Simulation summary

Au<sub>Si</sub> in 3C-carborundum (space group F-43m) (neutral, 3 unpaired electrons) was studied in PBEsol (partly with r2SCAN force constants) + T-matrix and Boltzmann transport (remark: the same calculation in r2SCAN missed its lab check; leaves out scattering by the defect's spin or reorientation; from a small supercell, whose images affect the defect strongly), where its defect concentration at which κ<sub>latt</sub>(300 K) is 10% below its defect-free value equals 2.5e+18 cm⁻³ and its defect concentration at which κ<sub>latt</sub>(300 K) is 50% below its defect-free value equals 4.1e+19 cm⁻³.